According to PBEsol, intermetallic Sc2HfIn (P4/mmm) has a DOS near EF (about ±0.4 eV) of 0.975 states/eV per atom.

At the HSE06 level, the (100) face of vanadium germanide (V7Ge) (I4/mmm) (8.4 Å film) shows a DOS near EF (about ±0.2 eV) of 0.708 states/eV per atom.